DFT results

Calculations on F on O's site next to Sr on Hf's site in monoclinic HfO2 (P21/c) with r2SCAN yield a binding energy (positive if they attract) (F_O(+1) + Sr_Hf(-2) → F_O–Sr_Hf(-1)) of 0.99 eV.